Formula	Space group	System	Theory	Result
C1 N2 Ta3	Amm2, No. 38	-	rev-vdW-DF2	electronic DOS in a window of about ±0.2 eV centered on the Fermi energy 0.220 states/eV per atom
NbOBrI	C2	sheet, 2 layers	PBE+D3(BJ)	cleavage energy 0.28 J m-2